Compound & Method & Lattice constant a [Å] & experiment \\
\hline
G-phase Hf$_{6}$Ni$_{16}$Si$_{7}$ & DFT (PBE) & 11.40 & a = 11.39 Å (Th6Mn23 type (G phase)) \\